At the r²SCAN+rVV10 level, the (001) surface of Cu2Ga2Se3S [C2] shows a surface energy γ of 0.65 J m⁻². According to r²SCAN+rVV10, Th4SbTe3 [P4/mmm] has a rigidity modulus of 56 GPa and an E of 138 GPa. According to r²SCAN, with independent particles, NbPt₂ [Immm] has a k_film(365 nm) of 3.52 and a thin-film refractive index (n) at λ = 365 nm of 3.51. At the r²SCAN+rVV10 level, NiAs-type ScTe [P6₃/mmc] shows a total magnetic moment per atom of 0.00 μ_B/atom.